## SrPt2SnSb (P4/nmm)
r2SCAN meta-GGA results
reflectance dip wavelength: 610 nm
reflectance at the dip: 53 %

## monoclinic sodium ditellurite (C2/c)
r2SCAN meta-GGA results
ratio of bulk to shear moduli (K/G): 1.73
longitudinal speed of sound: 3.63 km s⁻¹
transverse acoustic velocity: 2.07 km s⁻¹
average sound velocity: 2.31 km s⁻¹
θ_Debye: 277 K
minimum phonon thermal conductivity: 0.71 W/m-K

## tetragonal LaAuSe (P4/nmm)
r²SCAN+rVV10 results
small-sphere absorption in water over the 400–700 nm range: 14 μm²/μm³
small-sphere absorption in water over the 700–1350 nm range: 7.5 μm²/μm³

## triclinic NpPuO6 (P-1)
HSE06 hybrid DFT results
calculated E_g (direct): 2.54 eV